{"formula": "La2PdZn", "sg": "P21/m", "xc": "r²SCAN", "average Bader volume of La [Å^3]": 26.0, "average Bader volume of Pd [Å^3]": 29.2, "average Bader volume of Zn [Å^3]": 25.5}
{"formula": "PbLaO2Cl", "sg": "P2_1/m, #11", "xc": "r²SCAN", "average Bader volume of Pb [Å^3]": 28.7, "average Bader volume of La [Å^3]": 20.1, "average Bader volume of O [Å^3]": 15.1, "average Bader volume of Cl [Å^3]": 33.2}
{"formula": "MgIn2O4", "sg": "Cm, #8", "xc": "r²SCAN", "average Bader volume of Mg [Å^3]": 4.8, "average Bader volume of In [Å^3]": 12.9, "average Bader volume of O [Å^3]": 14.3}
{"formula": "LaNi2In2", "sg": "C2/m, #12", "xc": "r²SCAN", "average Bader volume of La [Å^3]": 23.1, "average Bader volume of Ni [Å^3]": 16.2, "average Bader volume of In [Å^3]": 23.6}
{"formula": "ZnTi3N2", "sg": "P6_3/mmc, #194", "xc": "r²SCAN", "average Bader volume of Zn [Å^3]": 20.7, "average Bader volume of Ti [Å^3]": 9.3, "average Bader volume of N [Å^3]": 11.3}
{"formula": "Sr2CdZnO2Se2", "sg": "P3m1, #156", "xc": "r²SCAN", "average Bader volume of Sr [Å^3]": 18.8, "average Bader volume of Cd [Å^3]": 20.4, "average Bader volume of Zn [Å^3]": 14.0, "average Bader volume of O [Å^3]": 18.7, "average Bader volume of Se [Å^3]": 32.8}
{"formula": "CrNi6Zn3", "sg": "P2_1/m, #11", "xc": "r²SCAN", "average Bader volume of Cr [Å^3]": 10.2, "average Bader volume of Ni [Å^3]": 11.8, "average Bader volume of Zn [Å^3]": 11.0}
{"formula": "ThSiTe", "sg": "I4/mmm", "xc": "r2SCAN+rVV10", "average Bader volume of Th [Å^3]": 22.4, "average Bader volume of Si [Å^3]": 23.7, "average Bader volume of Te [Å^3]": 33.6}